Computed values

low-cristobalite SiO₂(101) with 4.9 single silanol groups per square nanometre, reaction O-H* + WF6 → O-WF5* + HF (first ligand exchange), 1.63 nm² surface cell / r2SCAN+rVV10 / R(H-F) in the transition-state geometry, new bond 1.52 Å / R(W-O) in the transition-state geometry, new bond 1.98 Å / R(O-H) in the transition-state geometry, bond broken 1.02 Å / R(W-F) in the transition-state geometry, bond broken 2.01 Å / lower bound on the imaginary frequency of the transition state 122 1/cm